With DFT-HSE06, we obtain for the (100) surface of NpAu2Si2 in I4/mmm (4.2 Å film) a mean density of states in a window of roughly ±0.2 eV centred on E_F of 0.245 states/eV per atom, a spin polarization near E_F of 24.79 % and a highest spin moment of any atom of 3.749 μB.
Calculations on a neutral Ni vacancy in CaPdNiAl5 in Imm2 (32-atom cell, from the pure elements) with r²SCAN-L (remark: doubtful: it includes the strain energy of another functional's geometry) yield a formation energy E_f of 1.93 eV.